DFT results

DFT (PBE) run on Bi2Sb4Se6Te3, sheet finished: a-axis length = 4.191 Å, b-axis lattice constant = 21.78 Å, mean nearest-neighbour (NN) spacing = 2.892 Å, vertical distance between the top and bottom atoms = 7.279 Å, shortest Te–X distance (X in the first shell) = 3.184 Å, maximum distance from Te to its first-shell neighbors = 3.245 Å
PBE+U run on Ba3Co2MoO9 (space group P6_3/mmc) finished: a-axis length = 5.664 Å, length of lattice vector c = 13.95 Å